Simulation summary

## LaAlSi2 (P-3m1)
r²SCAN results
G-modulus: 42 GPa
Young's modulus: 107 GPa

## Sc<sub>2</sub>V<sub>4</sub>O<sub>9</sub> (P-3c1, no. 165)
r²SCAN results
G-modulus: 87 GPa
Young's modulus: 229 GPa

## CoAl<sub>31</sub>O<sub>48</sub> (R3, no. 146)
r²SCAN results
G-modulus: 165 GPa
Young's modulus: 407 GPa

## CsBiHgTe<sub>3</sub> (Cmcm, no. 63)
r2SCAN+rVV10 results
G-modulus: 14 GPa
Young's modulus: 35 GPa

## ZrRuSb (F-43m)
r²SCAN results
G-modulus: 50 GPa
Young's modulus: 135 GPa

## Cr<sub>2</sub>Rh<sub>3</sub> (I4/mmm, no. 139)
r2SCAN+rVV10 results
G-modulus: 123 GPa
Young's modulus: 309 GPa

## Pr<sub>5</sub>UN<sub>6</sub> (C2/m, no. 12)
r2SCAN+rVV10 results
G-modulus: 94 GPa
Young's modulus: 234 GPa

## ScVO<sub>4</sub> (P2/c, no. 13)
r²SCAN results
G-modulus: 44 GPa
Young's modulus: 121 GPa

## FeMoO4 (#2)
r2SCAN+rVV10 results
G-modulus: 34 GPa
Young's modulus: 90 GPa

## NbNi<sub>47</sub>Ge<sub>16</sub> (I4/mmm, no. 139)
r²SCAN results
G-modulus: 92 GPa
Young's modulus: 242 GPa

## Hf2In (I4/mcm)
r²SCAN results
G-modulus: 51 GPa
Young's modulus: 132 GPa

## Y<sub>3</sub>AgS (Pnma, no. 62)
r²SCAN results
G-modulus: 34 GPa
Young's modulus: 87 GPa

## Ca<sub>4</sub>MnO<sub>6</sub> (R-3c, no. 167)
r²SCAN results
G-modulus: 73 GPa
Young's modulus: 182 GPa

## Bi<sub>2</sub>CdO<sub>4</sub> (I4<sub>1</sub>/amd, no. 141)
r²SCAN results
G-modulus: 20 GPa
Young's modulus: 50 GPa

## Ba<sub>3</sub>Nb<sub>16</sub>O<sub>23</sub> (Cmmm, no. 65)
r²SCAN results
G-modulus: 107 GPa
Young's modulus: 272 GPa

## ZnGa<sub>2</sub>Se<sub>4</sub> (P-42m, no. 111)
r²SCAN results
G-modulus: 30 GPa
Young's modulus: 74 GPa

## Pr<sub>3</sub>Sn (Pm-3m, no. 221)
r²SCAN results
G-modulus: 25 GPa
Young's modulus: 63 GPa

## PrZrN<sub>2</sub> (R-3m, no. 166)
r²SCAN results
G-modulus: 129 GPa
Young's modulus: 318 GPa

## D019 Fe3Ga (P63/mmc)
GGA-PBEsol results
G-modulus: 77 GPa
Young's modulus: 199 GPa

## Zn3Ga2Se6 (C2)
r²SCAN results
G-modulus: 28 GPa
Young's modulus: 70 GPa

## Sc<sub>5</sub>AsSe<sub>4</sub> (Immm, no. 71)
GGA-PBEsol results
G-modulus: 48 GPa
Young's modulus: 122 GPa

## K<sub>3</sub>Cu<sub>3</sub>As<sub>2</sub> (R-3m, no. 166)
r2SCAN+rVV10 results
G-modulus: 14 GPa
Young's modulus: 37 GPa

## CrMn<sub>2</sub>AlB<sub>4</sub> (Pmmm, no. 47), spin-paired calculation
r²SCAN results
G-modulus: 194 GPa
Young's modulus: 470 GPa

## HfZrN<sub>2</sub> (R-3m, no. 166)
r2SCAN+rVV10 results
G-modulus: 165 GPa
Young's modulus: 412 GPa

## La2Ni3Rh (R-3m)
r²SCAN results
G-modulus: 30 GPa
Young's modulus: 82 GPa

## ZrRhGe (Pnma, no. 62)
r²SCAN results
G-modulus: 87 GPa
Young's modulus: 224 GPa

## Hf<sub>2</sub>Te (C2/m, no. 12)
r²SCAN results
G-modulus: 42 GPa
Young's modulus: 109 GPa

## WGeAs (C2/m)
r²SCAN results
G-modulus: 114 GPa
Young's modulus: 276 GPa

## ZrTi4N6 (Cmcm)
r²SCAN results
G-modulus: 168 GPa
Young's modulus: 416 GPa

## HfTa2 (P63/mmc)
r²SCAN results
G-modulus: 31 GPa
Young's modulus: 87 GPa

## Pb<sub>4</sub>CrSn<sub>11</sub>Te<sub>16</sub> (I4/mmm, no. 139)
r2SCAN+rVV10 results
G-modulus: 22 GPa
Young's modulus: 56 GPa

## CaRuB (P4/nmm, no. 129)
r2SCAN+rVV10 results
G-modulus: 29 GPa
Young's modulus: 72 GPa